PBE+D3(BJ) gives LiYPCl (R3m) (+1.5% biaxial strain in the (0001) plane) a harmonic average of the effective mass of holes over crystal directions of 1.990 m_e, an E(ε) − E(0) of 2.875 meV per atom and an average in-plane stress (tensile positive) of 1.619 GPa. DFT (PBE) gives ordered Hf$_{0.5}$Ti$_{0.5}$O$_2$ (Pc) (-0.5% biaxial strain in the (001) plane) (remark: doubtful) a harmonic average of the effective mass of holes over crystal directions of 2.829 m_e. LAK predicts that Ca$_3$AsSb (Pmm2) (+1% biaxial strain in the (001) plane) (remark: doubtful) has a harmonic average of the effective mass of holes over crystal directions of 1.704 m_e. GFN1-xTB (tight binding) gives B$_6$N$_5$P (Cm) (remark: doubtful) a harmonic average of the effective mass of holes over crystal directions of 0.594 m_e.